Simulation summary

C2H6_ad → 2 CH3_ad on Cu(111) by harmonic transition-state theory on r²SCAN+rVV10//rev-vdW-DF2 (remark: the same calculation in rev-vdW-DF2 missed its lab check on barriers) => log10 of the forward rate constant in s⁻¹ at 200 °C -18.1, log10 of the forward rate constant in s⁻¹ at 300 °C -13.0, log10 of the forward rate constant in s⁻¹ at 400 °C -9.3, lg(k_rev/s⁻¹) at 300 °C, site-normalised, unit coverages -5.7, reactive sticking coefficient at 300 °C (log10) -24.3
reaction Ru(dmbd)(CO)3* + O* → Ru(CH3C(CH)C(CH2)CH3)(CO)3* + OH* on Ru(10-11), dmbd: 2,3-dimethylbutadiene by harmonic transition-state theory on rev-vdW-DF2 (remark: this method missed its lab check on barriers) => log10 k_fwd (s⁻¹ per site, unit coverages) at 200 °C -2.1, log10 k_fwd (s⁻¹ per site, unit coverages) at 300 °C 0.7, log10 k_fwd (s⁻¹ per site, unit coverages) at 400 °C 2.6, lg(k_rev/s⁻¹) at 300 °C, site-normalised, unit coverages -0.9
splitting of chemisorbed CH3Br into adsorbed CH3 and a bromine adatom on Si-terminated MoSi2(112) with the tetragonal structure by harmonic transition-state theory on r²SCAN+rVV10//rev-vdW-DF2 (remark: the same calculation in rev-vdW-DF2 missed its lab check on barriers) => log10 of the forward rate constant in s⁻¹ at 200 °C 5.6, log10 of the forward rate constant in s⁻¹ at 300 °C 6.7, log10 of the forward rate constant in s⁻¹ at 400 °C 7.5, lg(k_rev/s⁻¹) at 300 °C, site-normalised, unit coverages -14.4, reactive sticking coefficient at 300 °C (log10) -4.0
breakdown of Rh(CH2CHCH2)3* into Rh(CH2CHCH2)2* and CH2CHCH2* on an Rh(111) surface carrying a preadsorbed H layer of 12.7 atoms per nm², A = 1.57 nm² by harmonic transition-state theory on optB88-vdW//rev-vdW-DF2 (remark: the same calculation in rev-vdW-DF2 missed its lab check on clean surfaces' barriers; DFT didn't follow the whole path; may be too fast, as any rise to the separated fragments isn't counted) => log10 of the forward rate constant in s⁻¹ at 200 °C 10.8, log10 of the forward rate constant in s⁻¹ at 300 °C 11.0, log10 of the forward rate constant in s⁻¹ at 400 °C 11.2